{"formula": "the reaction COH* → CO* + H* on Si/Ti-terminated C54-TiSi2(131) (axes a < b < c)", "xc": "harmonic transition-state theory on rev-vdW-DF2", "remark": "this method missed its lab check on barriers", "log10 of the forward rate coefficient in s⁻¹ at 200 °C": 7.6, "log10 of the forward rate coefficient in s⁻¹ at 300 °C": 8.6, "log10 of the forward rate coefficient in s⁻¹ at 400 °C": 9.2, "log10 kb (s⁻¹ per site, unit coverages) at 300 °C": -0.4}
{"formula": "dissociation of adsorbed Al(CH3)2Cl into adsorbed Al(CH3)2 and Cl on Al/Ir-terminated IrAl(110) with 3.9 preadsorbed Al atoms per nm²", "case": "slab cell with a surface area of 1.02 nm²", "xc": "RPBE//rev-vdW-DF2", "remark": "the clean surface's value is doubtful", "transition-state energy relative to that on the clean surface, both referenced to the gas phase [eV]": -0.61}